Computed values

Q: What does r2SCAN give for LaMgAg in P-62m?
A: The compression modulus is 50 GPa.

Task: estimate the r2SCAN+U+rVV10 result for Li4Co3Sb5O16 in Cm, no. 8.
Answer: compression modulus 90 GPa

Task: estimate the r2SCAN result for Ti2Ag5 in I4/mmm, no. 139.
Answer: compression modulus 110 GPa

Q: What does r2SCAN give for Ti5AlSb2 in I4/mcm, no. 140?
A: The compression modulus is 125 GPa.